We ran r²SCAN+rVV10 on ZrScAl6 (space group Fm-3m) (remark: doubtful: it includes the strain energy of another functional's geometry) and found that its energy relative to the composition-weighted average of ScAl3 and ZrAl3 in their Pm-3m forms is -7.423 meV/atom.